Simulation summary

[HSE12] (110)-oriented monoclinic HfO2 surface, 3.6-Å-thick slab: ionization potential = 7.88 eV
[PET-MAD-S 1.6 (machine-learned potential)] (110)-oriented FrInO2 surface (I-42d), 20.2-Å-thick slab: surface energy = 0.74 J/m²
[SevenNet-l3i5 (machine-learned potential)] ZrCoPt2 (I4/mmm): bulk modulus = 199 GPa
[DFT (r2SCAN)] Zn4S3Se (P6_3mc), Bi incorporated on the Se sublattice, site fraction 1/6 (remark: doubtful: the moment doesn't fit the electron count, so bands are partly filled on this k-mesh): net spin moment of the cell = 0.750 μB, largest spin moment on one atom = 0.175 μB
[DFT (r2SCAN)] Ga4Al3Sb7 (R3), neutral Ga vacancy (site 1 of 2), 28-atom supercell, referenced to the pure elements: defect formation energy = 2.84 eV
[AM05] TiNb3CN3 (Pm-3m), P incorporated on the C sublattice, site fraction 1/4: density of states within about 0.4 eV of the Fermi level = 0.423 states/eV per atom
[DFT (r2SCAN)] Hf3Fe2Ni (P4/mmm), neutral Hf vacancy (next to 8 Fe), supercell size: 24 atoms: density of states within about 0.4 eV of the Fermi level = 0.608 states/eV per atom
[DFT (PBEsol)] (100)-oriented MnFe7 surface (Cmmm), 6.9-Å-thick slab (remark: doubtful): density of states within about 0.2 eV of the Fermi level = 1.196 states/eV per atom, spin polarisation near the Fermi level = -20.72 %, largest spin moment on one atom = 3.741 μB